| compound | space group | theory | remark | formation energy [eV per atom] |
|---|---|---|---|---|
| RbAgMgCl4 | I4mm | HSE | doubtful: it includes the strain energy of another functional's geometry | -1.54 |
| ordered Hg$_{0.8}$Zn$_{0.2}$Se$_{0.2}$Te$_{0.8}$ | R3m | vdW-DF-cx | - | -0.12 |
| V$_3$C$_4$ | Immm | AM05 | doubtful: it includes the strain energy of another functional's geometry | 0.31 |
| Ga3B2P5 | Imm2 | SevenNet-0 (machine-learned potential) | - | -0.27 |
| Mg$_2$ZrAu$_4$Ge | P4/mmm | r2SCAN+SOC | - | -0.41 |
| Al3NPAs | P3m1 | GGA-PBEsol | - | -0.50 |
| InBi$_2$AsTa$_4$O$_{16}$ | P1 | N12 | doubtful: it includes the strain energy of another functional's geometry | -2.22 |
| BaLa2Pt | R3m | r²SCAN | - | -0.61 |
| Zr$_4$AuCu | Cmmm | GGA-PBEsol | - | -0.28 |
| ordered Zr$_{0.5}$Hf$_{0.5}$NiGe$_2$ | P4mm | DFT-LDA | doubtful: it includes the strain energy of another functional's geometry | -0.63 |
| SrCa2Te2Se | C2/m | optB86b-vdW | doubtful: it includes the strain energy of another functional's geometry | -1.85 |
| LiCdIrH$_6$ | F$\bar{4}$3m | PET-MAD-S 1.6 (machine-learned potential) | - | -0.26 |